[r²SCAN] rhombohedral Hf₂Te₃ in R3̄, #148, phosphorus substitutional on tellurium (P_Te), 1 out of 18: ΔE_sub = -0.39 eV
[LDA] trigonal SnZr₂HfS₈ in P3m1, #156, antimony substitutional on sulfur (Sb_S) (site 1 of 8), 1 out of 24 (remark: doubtful: it includes the strain energy of another functional's geometry): ΔE_sub = 2.17 eV
[r²SCAN] rhombohedral Ga₅N₂PAs₂ in R3m, #160, silicon substitutional on arsenic (Si_As) (site 2 of 2), 1 out of 8 (remark: doubtful): ΔE_sub = 1.13 eV
[MS-PBEl] ScPd5Te in P4/mmm, Se substituting for Te, 1 in 4 (remark: doubtful: it includes the strain energy of another functional's geometry): ΔE_sub = 0.48 eV
[HSE06+D3(BJ)] HfPt3S8 in C2/m, Al substituting for Pt (site 2 of 2), 1 in 9 (remark: doubtful: it includes the strain energy of another functional's geometry): ΔE_sub = -1.30 eV
[r²SCAN+rVV10] ilmenite-type ZnGeO₃, platinum substitutional on zinc (Pt_Zn), 1 out of 8: ΔE_sub = 5.08 eV
[TM] rhombohedral HfPbSc₂O₆ in R3, #146, cadmium substitutional on scandium (Cd_Sc) (site 2 of 2), 1 out of 8 (remark: doubtful: it includes the strain energy of another functional's geometry): ΔE_sub = 7.29 eV
[PET-OMat-S (machine-learned potential)] tetragonal SnRu₂U₂ in P4/mbm, #127, bismuth substitutional on tin (Bi_Sn), 1 out of 6: ΔE_sub = 0.58 eV
[r²SCAN] tetragonal Bi₂O₂Te in I4/mmm, #139, germanium substitutional on tellurium (Ge_Te), 1 out of 5: ΔE_sub = 2.23 eV
[PET-MAD-S 1.6 (machine-learned potential)] rhombohedral Al₂Cu₂Ni in R3m, #160, indium substitutional on aluminum (In_Al) (next to 6 Al and 6 Cu), 1 out of 14: ΔE_sub = 1.03 eV
[MACE-MPA-0 (machine-learned potential)] Hf3Ir5B2 in P4/mbm, Co substituting for Ir (4-fold site), 1 in 20: ΔE_sub = -0.10 eV
[r²SCAN+SOC] orthorhombic SnGa₄Zn₃La₂ in C222, #21, lithium substitutional on gallium (Li_Ga) (site 2 of 3), 1 out of 12: ΔE_sub = 0.29 eV
[SevenNet-l3i5 (machine-learned potential)] chalcopyrite SnZnN₂ in I4̄2d, #122, selenium substitutional on nitrogen (Se_N), 1 out of 16: ΔE_sub = 0.31 eV
[PET-OMat-S (machine-learned potential)] L12 PtFe₃, copper substitutional on iron (Cu_Fe), 1 out of 24: ΔE_sub = 0.02 eV
[r²SCAN+SOC] monoclinic AuLiP₂ in C2/m, #12, zinc substitutional on gold (Zn_Au), 1 out of 12 (remark: doubtful: it includes the strain energy of another functional's geometry): ΔE_sub = 0.71 eV
[optB88-vdW] tetragonal AlMn₂ in I4/mmm, #139, rhenium substitutional on manganese (Re_Mn), 1 out of 18 (remark: doubtful: it includes the strain energy of another functional's geometry): ΔE_sub = 0.26 eV
[PBEsol] hexagonal Zn₂Sr₂Sb₂O in P6₃/mmc, #194, indium substitutional on zinc (In_Zn), 1 out of 12: ΔE_sub = 1.14 eV
[BEEF-vdW] rhombohedral ZrLaN₂ in R3̄m, #166, molybdenum substitutional on zirconium (Mo_Zr), 1 out of 7: ΔE_sub = 3.35 eV
[r²SCAN+SOC] Cd5SSeTe3 in P1, In substituting for Cd (next to 1 S, 2 Se and 1 Te), 1 in 15 (remark: doubtful: it includes the strain energy of another functional's geometry): ΔE_sub = 0.95 eV
[HSE06] bcc Au, substitutional antimony atom (Sb_Au), 1 out of 32 (remark: doubtful: it includes the strain energy of another functional's geometry): ΔE_sub = 0.33 eV
[HSE06] tetragonal ordered Zr₀.₅Ti₀.₅PtSi in P4̄m2, #115, nitrogen substitutional on silicon (N_Si) (site 2 of 2), 1 out of 8: ΔE_sub = 4.69 eV
[r²SCAN] orthorhombic AgAu₄Ba₂Si₃ in C222, #21, germanium substitutional on silicon (Ge_Si) (5-fold site), 1 out of 9: ΔE_sub = -0.18 eV
[PBEsol] hexagonal SnCu₃ in P6₃/mmc, #194, antimony substitutional on copper (Sb_Cu), 1 out of 18 (remark: doubtful): ΔE_sub = 1.74 eV
[rVV10] orthorhombic ZnSn₃O₄ in Amm2, #38, gallium substitutional on zinc (Ga_Zn) (site 1 of 2), 1 out of 4: ΔE_sub = 0.08 eV
[r²SCAN+D4+SOC] InSbSe2 in R-3m, As substituting for Se, 1 in 14 (remark: doubtful: it includes the strain energy of another functional's geometry): ΔE_sub = 0.50 eV
[r²SCAN+rVV10] MoCuAl4 in P4/mmm, Mn substituting for Cu, 1 in 4: ΔE_sub = 1.21 eV
[r²SCAN] monoclinic ordered Ba₂SeI₀.₅Br₀.₅ in P2/m, #10, tellurium substitutional on selenium (Te_Se) (site 2 of 2), 1 out of 8: ΔE_sub = 0.72 eV
[PBEsol] tetragonal Rb₂PoCl₆ in I4/m, #87, tellurium substitutional on polonium (Te_Po), 1 out of 4 (remark: doubtful: the cell isn't fully relaxed): ΔE_sub = 0.55 eV
[r²SCAN+D3(BJ)-ATM] corundum-type In₂S₃, yttrium substitutional on indium (Y_In), 1 out of 12: ΔE_sub = -3.85 eV
[BEEF-vdW] monoclinic P₂Se in P2₁/m, #11, sulfur substitutional on selenium (S_Se), 1 out of 8: ΔE_sub = -0.22 eV
[r²SCAN+rVV10] CsCl-type CoSi in Pm3̄m, #221, cadmium substitutional on cobalt (Cd_Co), 1 out of 16: ΔE_sub = 5.59 eV
[optPBE-vdW] cubic Y₄O in Pm3̄m, #221, nitrogen substitutional on oxygen (N_O), 1 out of 8 (remark: doubtful: it includes the strain energy of another functional's geometry): ΔE_sub = 2.87 eV